First-principles data

Calculations on the triclinic Nd2(C2H10N2)(SO4)4 (01-1) surface (P-1) with band alignment in G0W0 (on r2SCAN's bands) (remark: 4f levels left out) yield an ionisation energy of the most stable surface (G₀W₀) of 10.02 eV and a G0W0 electron affinity of the most stable surface of 0.44 eV.

Calculations on the (131) surface of K3Ba2TaO6 (C2/m) with band alignment in G0W0 (on r2SCAN's bands) yield an ionisation energy of the most stable surface (G₀W₀) of 4.68 eV and an EA (G0W0) of -0.37 eV.

With G₀W₀@r2SCAN, with the vacuum from r2SCAN, we obtain for the β-K2SO4-type Ba2SiO4 (001) surface an ionisation energy of the most stable surface (G₀W₀) of 5.85 eV and a G0W0 electron affinity of the most stable surface of -1.63 eV.

Calculations on the orthorhombic Ba3H2Si2O6 (010) surface (Pmn21) with band alignment in G0W0 (on r2SCAN's bands) (remark: the crystal distorts in a learned potential) yield an ionisation energy of the most stable surface (G₀W₀) of 8.56 eV and a G0W0 electron affinity of the most stable surface of 0.88 eV.

Calculations on the trigonal Sr2(CN2)F2 (10-11) surface (P-3m1) with band alignment in G0W0 (on r2SCAN's bands) yield an ionisation energy of the most stable surface (G₀W₀) of 6.80 eV and a G0W0 electron affinity of the most stable surface of 0.38 eV.

With band alignment in G0W0 (on r2SCAN's bands), we obtain for the rhombohedral Bi6TeO12 (11-20) surface (R-3) an ionisation energy of the most stable surface (G₀W₀) of 5.91 eV and an EA (G0W0) of 2.09 eV.

With band alignment in G0W0 (on r2SCAN's bands), we obtain for the (100) surface of BaZn3O4 (P21/m) an ionisation energy of the most stable surface (G₀W₀) of 4.44 eV and an EA (G0W0) of 0.67 eV.

With band alignment in G0W0 (on r2SCAN's bands), we obtain for a (0001)-oriented surface of hexagonal cesium scandium oxide (CsScO2) (P63/mmc) an ionisation energy of the most stable surface (G₀W₀) of 2.79 eV and an EA (G0W0) of -1.68 eV.

Calculations on the (11-1) surface of Li8Zn4Al2VSbS16 (P2) with band alignment in G0W0 (on r2SCAN's bands) (remark: from the mean of two faces 0.6 eV apart) yield an ionisation energy of the most stable surface (G₀W₀) of 7.20 eV and an EA (G0W0) of 4.43 eV.

Calculations on the tetragonal BiMgSbO6 (110) surface (P42nm) with band alignment in G0W0 (on r2SCAN's bands) yield an ionisation energy of the most stable surface (G₀W₀) of 9.22 eV and an EA (G0W0) of 7.04 eV.

Calculations on the orthorhombic Cs12HfSiTe2F16 (110) surface (Cmmm) with band alignment in G0W0 (on r2SCAN's bands) (remark: the crystal distorts in a learned potential) yield an ionisation energy of the most stable surface (G₀W₀) of 4.06 eV and an EA (G0W0) of -0.77 eV.

Calculations on the cubic Cs6HfTeF8 (110) surface (Fm-3m) with band alignment in G0W0 (on r2SCAN's bands) (remark: about 1.5 eV more on a face of like energy; the crystal distorts in a learned potential) yield an ionisation energy of the most stable surface (G₀W₀) of 3.31 eV and an EA (G0W0) of -0.99 eV.

Calculations on the tetragonal NaLi2SF (100) surface (I4/mcm) with band alignment in G0W0 (on r2SCAN's bands) yield an ionisation energy of the most stable surface (G₀W₀) of 5.79 eV and a G0W0 electron affinity of the most stable surface of -0.40 eV.

Calculations on the monoclinic SrSeO3 (001) surface (P21/m) with band alignment in G0W0 (on r2SCAN's bands) (remark: about 0.5 eV more on a face of like energy) yield an ionisation energy of the most stable surface (G₀W₀) of 7.31 eV and a G0W0 electron affinity of the most stable surface of 0.95 eV.

Calculations on the (0001) surface of K2Zr(PO4)2 (P-3) with band alignment in G0W0 (on r2SCAN's bands) yield an ionisation energy of the most stable surface (G₀W₀) of 7.81 eV and a G0W0 electron affinity of the most stable surface of -0.43 eV.

With band alignment in G0W0 (on r2SCAN's bands), we obtain for the (110) surface of Ba4Ti11O26 (P1) (remark: a learned potential puts a cut that couldn't be used 0.21 J/m² lower) an ionisation energy of the most stable surface (G₀W₀) of 7.90 eV and an EA (G0W0) of 3.40 eV.